r2SCAN+rVV10 predicts that lithium thiocyanate (Pnma) has a NN C–N separation of 1.18 Å, a NN C–S separation of 1.62 Å and a NN Li–N separation of 2.05 Å. r2SCAN+rVV10 predicts that cesium magnesium bromide (P63/mmc) has a NN Mg–Br separation of 2.66 Å and a NN Cs–Br separation of 3.78 Å. r2SCAN predicts that La2InSbO7 (Imma) has a NN Sb–O separation of 1.98 Å, a NN In–O separation of 2.15 Å and a NN La–O separation of 2.30 Å. r2SCAN gives Ca3WN4 (Pmn21) a NN W–N separation of 1.83 Å and a NN Ca–N separation of 2.26 Å. r2SCAN predicts that SrPt4P6 (C2/c) has a nearest-neighbour P–P distance of 2.20 Å, a NN Pt–P separation of 2.36 Å and a NN Sr–Pt separation of 2.83 Å. r2SCAN predicts that copper gallium sulfide (Pmn21) has a NN Ga–S separation of 2.19 Å and a NN Cu–S separation of 2.27 Å. r2SCAN+U gives Sr2CoO3Cl (P21/m) a NN Co–O separation of 1.85 Å, a NN Sr–O separation of 2.47 Å and a NN Sr–Cl separation of 3.00 Å. r2SCAN predicts that tantalum hemicarbide (Pbcn) has a NN Ta–C separation of 2.17 Å. r2SCAN predicts that AgCd2AlO4 (I-42m) has a NN Al–O separation of 1.77 Å, a NN Cd–O separation of 2.19 Å and a NN Ag–O separation of 2.38 Å. r2SCAN+U predicts that FeP2O6 (C2/c) has a NN P–O separation of 1.47 Å and a NN Fe–O separation of 2.03 Å. r2SCAN gives MgZn4Se5 (P3m1) a NN Zn–Se separation of 2.45 Å and a NN Mg–Se separation of 2.52 Å. r2SCAN+rVV10 predicts that Sr3P2S8 (R-3c) has a NN P–S separation of 2.04 Å and a NN Sr–S separation of 2.94 Å.